Simulation summary

formula	case	method	remark	formation energy (against half a free Cl2 molecule) [eV]
potassium chloride (KCl)	point defect V_Cl^×, rock-salt, q = 0, unpaired electrons: 1	RPA+ on HSE06's orbitals	this method missed its lab check	4.98